First-principles data

CoIr3Si2 [Pmc21] was studied in r2SCAN, where its lattice constant a equals 3.943 Å, its lattice constant b equals 7.449 Å and its lattice constant c equals 5.305 Å.

Within r2SCAN, SSb3Sc5 [P-31m] is found to have a lattice constant a of 8.456 Å and a lattice constant c of 6.190 Å.